According to RPBE, the (111) surface of Nd2Ir2O7 in Fd-3m (remark: on the first side of (111), C next to Ir, H to Ir and O) has an E<sub>a</sub>(CH<sub>4</sub>(g) dissociative adsorption, RPBE) of 0.965 eV and a CH<sub>4</sub> dissociation TS energy (RPBE) of 0.96 eV.